monolayer MoS2, after adsorbing 11.5 Cl per nm², 1.40 nm² cell | r2SCAN+rVV10 (remark: a rebuilt layer, which a real surface needn't reach) | number of broken back bonds per cell 16